DFT results

DFT-r2SCAN predicts that Zr6N [P-31m, No. 162] (remark: metallic, and in good metals electrons carry most of the heat) has an electronic thermal conductivity from the Wiedemann–Franz law at room temperature of 8.1 W/m·K, a bulk modulus divided by modulus of rigidity of 1.97, a compressional wave velocity of 5.40 km s⁻¹, a sound velocity vT (shear mode) of 2.97 km s⁻¹, an average sound speed v_avg of 3.31 km s⁻¹, a ΘD of 359 K and a theoretical minimum κL of 0.84 W/m·K.
DFT-r2SCAN predicts that TiW [Amm2, No. 38] has a real part of the dielectric function at 633 nm of -2.9 and an imaginary part of the relative permittivity at 633 nm of 18.
DFT-r2SCAN gives RhPt2 [Cmcm] a DOS at EF with SOC of 1.30 per eV per atom and a SOC-corrected cohesive energy of 5.21 eV atom⁻¹.
DFT-r2SCAN predicts that Y3PSe2 [P-3m1] has a volume of 23.6 Å³ per atom.